Calculated properties

1. trigonal AlGa4ScN6 (P3m1): PET-OMAD-S (machine-learned potential) lowest optical-branch frequency at the BZ center (negative for an imaginary mode) 60.29 cm⁻¹
2. InGaN2 (P3m1), +1.5% biaxial strain in the (10-10) plane: GFN1-xTB (tight binding) lowest optical-branch frequency at the BZ center (negative for an imaginary mode) 79.96 cm⁻¹
3. orthorhombic ordered TaSi0.75Ge0.25 (Pmmm): PBEsol lowest optical-branch frequency at the BZ center (negative for an imaginary mode) -97.87 cm⁻¹
4. C15 ScAl2 (Fd-3m), at 2.5 GPa: PET-OMAD-S (machine-learned potential) lowest optical-branch frequency at the BZ center (negative for an imaginary mode) 140.9 cm⁻¹
5. Cu3Au-type Ir3Zr, under biaxial strain of +1% in the (001) plane: MACE-MPA-0 (machine-learned potential) lowest optical-branch frequency at the BZ center (negative for an imaginary mode) 95.24 cm⁻¹
6. orthorhombic MoW2O9 (Cmmm): PET-OMAD-S (machine-learned potential) lowest optical-branch frequency at the BZ center (negative for an imaginary mode) -306.2 cm⁻¹
7. 4H-zinc monosulfide: Stillinger-Weber (force field) lowest optical-branch frequency at the BZ center (negative for an imaginary mode) 56.67 cm⁻¹
8. rhombohedral MoSTe (R3m), ε_[1-100] = +2%, uniaxial: rVV10 lowest optical-branch frequency at the BZ center (negative for an imaginary mode) 151.7 cm⁻¹